Computed values

Calculations on Nb on Zn's site in zinc-blende ZnS (F-43m) with G0W0 from r2SCAN + r2SCAN relaxation energies (remark: less sure for a partly filled d or f shell; an unsure finite-size correction; the host's gap may be too narrow; not converged with the cell's size; not checked against measurements) yield a transition level above valence band (+3/+2) of 0.61 eV.
Calculations on interstitial O near the interface of HfO2 on Si(001) (0.9 Å into the Si from interface 2, the lower (001) face of Si against HfO2, bonded to 2 Si at charge 0, bonded to 2 Si at charge -2) with HSE06 (remark: one site in one model; one charge is only metastable; its rebonding leaves an atom further out short of a bond; this method missed its lab check; includes rebonding) yield a mass-weighted displacement ΔQ between the charge states (0/-1) of 10.9 amu^½ Å.
Calculations on the point defect Ce_{Zr} in HfZrO4 (P-1, No. 2) (ordered phase of the alloy) with HSE06 (remark: a further charge may be stable; not checked against measurements) yield a highest stable charge of 0.00 e and a lowest stable charge of -1 e.
Calculations on an O atom (bonded to 1 In and 2 Ga at 1.82 to 2.13 Å) in a-InGaO (In:Ga = 1:5) (pristine, quenched model 6) with LAK on r2SCAN geometries (remark: such values missed their lab check; a learned potential made the glass) yield a quadrupole coupling C_Q of ¹⁷O of 5.13 MHz.
Calculations on a substrate-free layer, 1.18 nm thick, parallel to the (111) plane of Mo (Im-3m, No. 229) (13 atomic layers thick, top surface covered by an ordered chlorine overlayer at 5.8 atoms nm⁻²) with PBEsol on rescaled r2SCAN geometries yield a density of states at the Fermi level (per atom of the conductor) of 0.647 states/(eV atom).
With RPBE on rescaled r2SCAN geometries, we obtain for an unsupported nanowire of diameter 0.58 nm with its axis along [0001], made of Ti (P63/mmc, No. 194) (7-atom repeat unit, axial transport at 300 K) (remark: not checked against measurements; partly reconstructed from the ideal cut; a lower magnetic state may have been missed) a ballistic conductance (Fermi level shifted by -0.2 eV) of 1.16 G₀, a ballistic conductance (Fermi level shifted by -0.1 eV) of 0.993 G₀, a ballistic conductance (Fermi level shifted by +0.1 eV) of 1.40 G₀ and a ballistic conductance (Fermi level shifted by +0.2 eV) of 1.07 G₀.
With HSE06 ΔSCF, we obtain for an O atom (bonded to 1 H at 0.97 Å, 1 Zn at 2.15 Å and 2 In at 2.30 to 2.40 Å; bonded to the added H; 6.9 Å into the amorphous InGaZnO4 from the other interface) at an O vacancy with added 2 H (charge +2; 6.8 Å into the amorphous InGaZnO4 from the interface) in a stack of a-Al2O3/a-InGaZnO4 stack (remark: atoms' shifts narrowly missed their lab check; one small model of the interface; includes a wider rearrangement of the stack; atoms move off their sites) a core-level O 1s binding-energy shift (relative to the same atom without the defect) of 2.35 eV.
Calculations on the reaction Rh(EtCp)(cod)* → Rh(cod)* + (EtCp)* on Rh(211) precovered with 7.9 O per nm² (1.78 nm² cell, cod: 1,5-cyclooctadiene) with harmonic transition-state theory on r2SCAN+rVV10//rev-vdW-DF2 (remark: the same calculation in rev-vdW-DF2 missed its lab check on clean surfaces' barriers; any barrier to entering the layer is left out; the slab's lower magnetic state isn't used; may be too fast, as any rise to the separated fragments isn't counted) yield a log10 of the reaction probability per collision from the gas (300 °C, if the layer doesn't block it) of 0.0.